Calculated properties

Task: estimate the a search for surface states (r²SCAN) result for monoclinic RuPS (P21/c).
Answer: computed band gap narrowing due to unoccupied surface states 0.61 eV, computed extension of filled surface states into the gap from the valence band edge 0.00 eV and computed total extent of surface states into the band gap 0.61 eV

Task: estimate the r²SCAN+rVV10 result for triclinic RuTe7Se32 (P1).
Answer: net magnetic moment μ 0.00 μ_B/atom

Q: What does r²SCAN give for Ti2Zn2Al (Cmmm)?
A: The computed E_gap is 0.00 eV.

Q: What does r²SCAN+rVV10 give for orthorhombic LaRhS3 (Pnma)?
A: The net magnetic moment μ is 0.00 μ_B/atom.

Q: What does G0W0@r²SCAN (with r²SCAN's spin-orbit coupling added) give for tetragonal Zn2SiSe4 (I-4)?
A: The computed direct QP gap (G₀W₀+SOC) is 3.15 eV and the computed G₀W₀+SOC gap difference E_g(direct) − E_g(fundamental) is 0.00 eV.

Task: estimate the a constant relaxation time in r²SCAN with spin-orbit coupling result for telluronevskite (Bi3TeSe2) (temperature: 300, doping: 20).
Answer: thermopower at room temperature for electron doping of 10²⁰ cm⁻³ within the constant scattering time approximation -93 μV K⁻¹ and thermopower at room temperature for hole doping of 10²⁰ cm⁻³ within the constant scattering time approximation 110 μV K⁻¹

Q: What does r²SCAN+rVV10 give for the zinc-blende magnesium sulfide (110) surface?
A: The semilocal EA is 2.70 eV and the ionization potential (semilocal DFT) is 6.84 eV.

Q: What does r²SCAN+rVV10 give for tetragonal Sm2Pd2Cd (P4/mbm)?
A: The elongation of the Wulff shape is 1, the flatness of the equilibrium crystal habit is 1.02, the largest {hkl} Wulff area fraction is 37 %, the average surface energy γ_avg of the Wulff particle is 1.30 J/m2, the formation energy ΔE_f for a 5 nm crystallite is -0.575 eV atom⁻¹ and the particle sphericity from the Wulff construction is 0.96.

Task: estimate the the study of a defect (r²SCAN, along one configuration coordinate) result for a Bi-for-Se substitution (Bi_Se) in monoclinic Ag2Ga2Se3S (C2).
Answer: FWHM of the defect emission band at room temperature 0.28 eV and Huang-Rhys factor of the defect 15.5

Task: estimate the r²SCAN+rVV10 result for the cubic Hf6Pd7Al16 (100) surface (Fm-3m).
Answer: surface energy σ 2.07 J/m2

Q: What does r²SCAN give for orthorhombic Ca2PtO4 (Pbam)?
A: The density ρ is 6.42 g/cm3, the decomposition energy (negative if stable) is -7 meV/atom and the E_coh per atom is 5.24 eV atom⁻¹.

Task: estimate the r²SCAN+rVV10 result for triclinic K3BiO4 (P-1).
Answer: density ρ 4.39 g/cm3, decomposition energy (negative if stable) 12 meV/atom and E_coh per atom 3.57 eV atom⁻¹

Task: estimate the r²SCAN+rVV10 result for ZrTiAl (P63/mmc).
Answer: cell volume per atom 18.4 Å³/atom

Task: estimate the r²SCAN result for D019 ZrNi3.
Answer: computed E_gap 0.00 eV

Task: estimate the r²SCAN+rVV10 result for orthorhombic Sb4Te3S3 (Pmc21).
Answer: shallow-acceptor binding energy (hydrogenic effective-mass model) 2.6 meV, effective acceptor Bohr radius a_A 32.0 Å, hydrogenic donor binding energy 0.6 meV, effective donor Bohr radius a_D 149.8 Å and effective static dielectric constant seen by a point charge 83.0

Task: estimate the r²SCAN+rVV10 result for NaCl-type ThGe.
Answer: rigidity modulus 49 GPa and modulus of elasticity in tension 125 GPa

Task: estimate the r²SCAN result for tetragonal FeCo2Al2 (I4/mmm).
Answer: maximum on-site magnetic moment 3.19 μB, saturation magnetisation μ_0M_s 1.13 T, Fermi-level spin polarization magnitude 98 % and FM stabilisation energy against the most favourable competing order 34 meV per magnetic atom

Task: estimate the r²SCAN result for monoclinic Ba4PbBi3O12 (C2/m).
Answer: formation energy per atom -1.97 eV atom⁻¹

Q: What does HSEsol give for orthorhombic YInS3 (P212121)?
A: The computed E_gap is 2.77 eV.

Q: What does r²SCAN give for orthorhombic SmGaSb2 (C2221) (remark: 4f moments left out)?
A: The net magnetic moment μ is 0.00 μ_B/atom.

Task: estimate the HSE06+D3 result for monoclinic In7AlSb24S48 (Cm).
Answer: net magnetic moment μ 0.00 μ_B/atom

Q: What does r²SCAN+U give for the orthorhombic CaCo2O4 (201) surface (Pmmn)?
A: The E_ads(H) on an anion is -1.67 eV.

Task: estimate the HSE06 result for tetragonal DyAgSe2 (I41md) (remark: 4f levels left out).
Answer: computed E_g^dir 2.47 eV

Task: estimate the r²SCAN result for La4AuTe3 (Cmmm) (remark: the magnetic order is undecided).
Answer: net magnetic moment μ 0.09 μ_B/atom

Task: estimate the HSE06, as a correction to r²SCAN+rVV10 result for the (110) surface of UMoO6 (P21/c) (remark: about 0.9 eV less on a face of like energy).
Answer: HSE06 ionisation potential (IP) 9.71 eV and HSE06 electron affinity 5.55 eV

Q: What does PBEsol give for monoclinic Mn4FeGa (C2/m)?
A: The average surface energy γ_avg of the Wulff particle is 2.577 J/m2, the flatness of the equilibrium crystal habit is 1.02, the elongation of the Wulff shape is 1.03, the particle sphericity from the Wulff construction is 0.94 and the formation energy ΔE_f for a 5 nm crystallite is 0.219 eV atom⁻¹.

Q: What does r²SCAN+rVV10 give for tetragonal KBaBiO4 (I4mm)?
A: The formation energy per atom is -1.90 eV atom⁻¹.

Q: What does r²SCAN+rVV10 give for triclinic SrSiO3 (strontium metasilicate) (P-1)?
A: The density ρ is 3.90 g/cm3, the decomposition energy (negative if stable) is 11 meV/atom and the E_coh per atom is 6.36 eV atom⁻¹.
Experiment gives SrSiO3 (hexagonal SrSiO3) a density of 3.65 g/cm³ (single crystal).

Task: estimate the r²SCAN result for Pt5Te4 (P21/c).
Answer: formation energy per atom -0.34 eV atom⁻¹

Task: estimate the r²SCAN result for the (301) surface of Hf2TcGa2 (P4/mbm).
Answer: surface energy σ 2.04 J/m2

Q: What does r²SCAN give for the tetragonal Sc11Ge10 (101) surface (I4/mmm)?
A: The adsorption energy of intact CH4 (r²SCAN) is -0.29 eV.

Task: estimate the r²SCAN result for tetragonal LiPd6As (P4/mmm).
Answer: cell volume per atom 14.7 Å³/atom